r²SCAN0 gives In4Si3GeO14 in R-3m (remark: doubtful: it includes the strain energy of another functional's geometry) an energy of mixing ΔE_mix (reference states: In2Ge2O7 and In2Si2O7, both in space group Fd-3m) of -1.339 meV atom⁻¹.